the transition state for diffusion of C into the Mo(110) surface, 1.8 C atoms/nm², between its most stable site up to 2.15 Å deep and that 2.15 to 4.3 Å deep by rev-vdW-DF2 -> lower frequency of the two C modes orthogonal to the reaction coordinate in a rigid host 651 cm-1, wavenumber ν̃ of the higher of two localised C modes across the path in a static lattice 666 cm-1
excess carbon atom in a-Ta36Si14N50, in one cell, at the most stable site, with nearby atoms Si 1.94, Si 1.95, Ta 2.12, Ta 2.15, Ta 2.47 Å away by DFT-r2SCAN (remark: a learned potential made the glass) -> wavenumber of the lowest of three localised carbon modes in a rigid host 423 cm-1, ν2 of C (fixed host, ν1 ≤ ν2 ≤ ν3) 669 cm-1, C vibrational frequency (frozen host, highest of three modes) 699 cm-1
the transition state for diffusion of C into the Co/Si-terminated CoSi(100) surface, 1.3 C atoms/nm², between its most stable site on the surface and that up to 2.15 Å deep by rev-vdW-DF2 -> lower frequency of the two C modes orthogonal to the reaction coordinate in a rigid host 548 cm-1, wavenumber ν̃ of the higher of two localised C modes across the path in a static lattice 658 cm-1
transition state for diffusion of C into the Al-terminated θ-CuAl2(001) surface, between the most favorable site in the first 2.15 Å below the surface and the most favorable one 2.15–4.3 Å down, 1.4 C atoms/nm² by rev-vdW-DF2 -> lower frequency of the two C modes orthogonal to the reaction coordinate in a rigid host 476 cm-1, wavenumber ν̃ of the higher of two localised C modes across the path in a static lattice 579 cm-1
transition state for C diffusion into Ir(111), between the most favorable site in the first 2.15 Å below the surface and the most favorable one 2.15–4.3 Å down, 1.7 C atoms/nm² by rev-vdW-DF2 -> lower frequency of the two C modes orthogonal to the reaction coordinate in a rigid host 909 cm-1, wavenumber ν̃ of the higher of two localised C modes across the path in a static lattice 911 cm-1
transition state for C diffusion into Rh(111), between the most favorable site in the first 2.15 Å below the surface and the most favorable one 2.15–4.3 Å down, 1.8 C atoms/nm² by rev-vdW-DF2 -> lower frequency of the two C modes orthogonal to the reaction coordinate in a rigid host 831 cm-1, wavenumber ν̃ of the higher of two localised C modes across the path in a static lattice 832 cm-1
C adsorbed on Si-terminated CoSi2(111), 2.0 C/nm², most stable site by rev-vdW-DF2 -> wavenumber ν̃ of the lowest of three localised carbon vibrations in a static lattice 402 cm-1, ν_mid(C) (middle of 3 modes, fixed host) 481 cm-1, C vibrational frequency (highest of three modes, frozen lattice) 644 cm-1
the transition state for diffusion of C into the Pd(111) surface, 1.7 C atoms/nm², between its most stable site on the surface and that up to 2.15 Å deep by rev-vdW-DF2 -> lower frequency of the two C modes orthogonal to the reaction coordinate in a rigid host 761 cm-1, wavenumber ν̃ of the higher of two localised C modes across the path in a static lattice 763 cm-1
an extra C atom in amorphous TiSi, in one cell, at the most stable site, with nearby atoms Si 1.88, Ti 2.10, Ti 2.12, Ti 2.12, Ti 2.15, Ti 2.17 Å away by DFT-r2SCAN (remark: a learned potential made the glass) -> wavenumber of the lowest of three localised carbon modes in a rigid host 541 cm-1, ν2 of C (fixed host, ν1 ≤ ν2 ≤ ν3) 570 cm-1, C vibrational frequency (frozen host, highest of three modes) 682 cm-1
an extra C atom in amorphous WSi2, in one cell, at the most stable site, with nearby atoms Si 1.87, Si 1.93, Si 1.98, Si 1.99, Si 1.99 Å away by DFT-r2SCAN (remark: a learned potential made the glass) -> wavenumber of the lowest of three localised carbon modes in a rigid host 538 cm-1, ν2 of C (fixed host, ν1 ≤ ν2 ≤ ν3) 566 cm-1, C vibrational frequency (frozen host, highest of three modes) 745 cm-1
excess carbon atom in a-Ta2N, in one cell, at the most stable site, with nearby atoms Ta 2.12, Ta 2.16, Ta 2.18, Ta 2.20, Ta 2.27, Ta 2.42 Å away by DFT-r2SCAN (remark: a learned potential made the glass) -> wavenumber of the lowest of three localised carbon modes in a rigid host 474 cm-1, ν2 of C (fixed host, ν1 ≤ ν2 ≤ ν3) 650 cm-1, C vibrational frequency (frozen host, highest of three modes) 692 cm-1
excess carbon atom in a-Ru50Ta50, in one cell, at the highest saddle of the easiest endless path, with nearby atoms Ta 2.07, Ta 2.12, Ta 2.17, Ta 2.19, Ru 2.20 Å away by DFT-r2SCAN (remark: a learned potential made the glass; no mode is imaginary here, as the unstable one also moves the host) -> wavenumber of the lowest of three localised carbon modes in a rigid host 215 cm-1, ν2 of C (fixed host, ν1 ≤ ν2 ≤ ν3) 576 cm-1, C vibrational frequency (frozen host, highest of three modes) 730 cm-1